Calculated properties

Calculations on a Si dangling bond (backed by three Si, a model of the Pb1 centre) with As in place of the Si near the interface of Si4O5N2/Si(001) interface (depth in Si = 1.1 Å, relative to interface 2) with r2SCAN (remark: one site in one model; not checked against measurements) yield a passivation reaction energy (negative if exothermic) exchanging atoms with grey As and Si (Fermi level at mid-gap of Si) of -1.35 eV.